1. MgSnSb$_2$ (R3m, rhombohedral), neutral Cu$_\text{i}$, 28-atom host supercell: r2SCAN+rVV10 N(E) within ~0.4 eV of E$_F$ 0.184 states/eV per atom
2. ordered Sn$_{0.5}$Si$_{0.5}$C (P$\bar{4}$m2, tetragonal): GGA-PBEsol V/N 12.9 Å³ per atom